{"formula": "BaCdP2O7", "sg": "P-1", "xc": "DFT-r2SCAN", "electronic part of the relative permittivity (ε_el)": 2.91, "ionic contribution to the dielectric constant": 6.74, "refr. index": 1.71, "refractive index anisotropy (Δn)": 0.023, "sub-gap reflectivity R": 0.068, "electronic polarizability [Å³ per formula unit]": 13.9}
{"formula": "Ca2MgN2", "sg": "P21/c", "xc": "DFT-r2SCAN", "vibrational free energy F_vib at T = 50 K [meV atom⁻¹]": 58, "vibrational free energy F_vib at T = 100 K [meV atom⁻¹]": 56, "vibrational free energy F_vib at T = 200 K [meV atom⁻¹]": 48, "vibrational free energy F_vib at T = 298 K [meV atom⁻¹]": 31, "vibrational free energy F_vib at T = 600 K [meV atom⁻¹]": -58, "vibrational free energy F_vib at T = 1000 K [meV atom⁻¹]": -234}